initially clean Al(110) after adsorption of 4.4 H atoms per nm², surface unit cell of 0.90 nm² by r2SCAN+rVV10 (remark: a rebuilt layer, which a real surface needn't reach) -> N_broken (back bonds, per cell) 6
initially clean Ru(0001) after adsorption of 5.3 F atoms per nm², surface unit cell of 0.76 nm² by r2SCAN+rVV10 -> N_broken (back bonds, per cell) 0.0
initially clean amorphous Al2O3 with 2.7 O atoms per nm² each replaced by 2 F, surface unit cell of 1.11 nm² by r2SCAN+rVV10 (remark: a rebuilt layer, which a real surface needn't reach; one patch of a glass that a learned potential made; the slab may be too thin) -> N_broken (back bonds, per cell) 4
hydroxylated bixbyite Y2O3(111), with 3.1 bridging OH per nm², after replacing 3.1 OH per nm² by Cl, 1.94 nm² cell by r2SCAN+rVV10 -> N_broken (back bonds, per cell) 0.0
hydroxylated anatase TiO2(001) at 4.7 terminal OH per 100 Å² after adsorbing 1.6 HF per 100 Å², surface unit cell of 1.28 nm² by r2SCAN+rVV10 (remark: a rebuilt layer, which a real surface needn't reach) -> N_broken (back bonds, per cell) 1
initially clean amorphous InGaZnO4 with 6.0 O atoms per nm² each replaced by 2 Br, surface unit cell of 1.16 nm² by r2SCAN+rVV10 (remark: a rebuilt layer, which a real surface needn't reach; one patch of a glass that a learned potential made) -> N_broken (back bonds, per cell) 3
initially bare monoclinic ZrO2(-111), after adsorbing 0.8 HF per nm², 1.33 nm² cell by r2SCAN+rVV10 -> N_broken (back bonds, per cell) 0.0
hydroxylated (0001) surface of α-quartz SiO2, initially with 9.7 geminal silanol groups nm⁻², after adsorbing 5.6 HCl nm⁻², surface unit cell of 1.44 nm² by r2SCAN+rVV10 -> N_broken (back bonds, per cell) 0.0
initially clean m-HfO2(-111) with an adsorbed HF density of 3.1 × 10¹⁴ cm⁻², surface unit cell of 1.31 nm² by r2SCAN+rVV10 (remark: a rebuilt layer, which a real surface needn't reach) -> N_broken (back bonds, per cell) 1
initially bare Pt(111), after adsorbing 7.5 Cl per nm², 0.80 nm² cell by r2SCAN+rVV10 (remark: r2SCAN+rVV10's magnetism here may be an artefact) -> N_broken (back bonds, per cell) 0.0
initially bare bixbyite In2O3(111), after replacing 1.7 O per nm² by S, 1.78 nm² cell by r2SCAN+rVV10 -> N_broken (back bonds, per cell) 0.0
4H-SiC(0001), with one H on each top Si atom, after adsorbing 6.1 HCl per nm², surface unit cell of 0.98 nm² by r2SCAN+rVV10 (remark: a rebuilt layer, which a real surface needn't reach; on the hexagonally stacked one of this polytype's two terraces) -> N_broken (back bonds, per cell) 10